First-principles data

Within r2SCAN, V_Cu^0 (site 1 of 5) in NiCu5 (Amm2) (36-atom cell, Ni-rich) is found to have a formation energy of 1.36 eV. Within r2SCAN, Ti_Si^0 in TiCoSi (P4/nmm) (24-atom cell, from the pure elements) is found to have a formation energy of 3.04 eV.